DFT results

| Compound | Case | Functional | Remark | Change in conduction band offset (ZrSe2 CBM minus polar-layer CBM) [eV] | Change in the average electrostatic potential at the ZrSe2 atoms relative to that at the polar-layer atoms [V] |
|---|---|---|---|---|---|
| vertical heterostructure of one ZrSe2 monolayer on one polar α-In2Se3-type Al2Se3 monolayer | (1×1)/(1×1) heterostructure, polar layer lattice-matched by strain, upon switching its polarization from away from to toward ZrSe2 | rev-vdW-DF2 with spin-orbit coupling | not checked against measurements; rough, as the gap is nearly or fully closed | -1.308 | 1.331 |